formula, symmetry, system, theory, calculated gap between the highest occupied and lowest unoccupied levels [eV]
ordered Sb2Se1.5Te1.5, C2/m, "Cl_Se (3-fold site), 16.7% Cl", PBE+D3(BJ), 0.000